compound; symmetry; case; functional; remark; nuclear quadrupole coupling constant of ¹⁷O [MHz]
monoclinic HfO2; P21/c; S on O's site next to Ti on Hf's site, charge -2, spin 1, on the O site with 3 Hf at a mean 2.08 Å, about C1 symmetry, nucleus: O with 3 Hf at 2.10 to 2.19 Å and 1 Ti at 2.28 Å, 2.28 Å from the atom with the most spin; r²SCAN on HSE06 geometries; the sign means little, as η is near 1; -0.68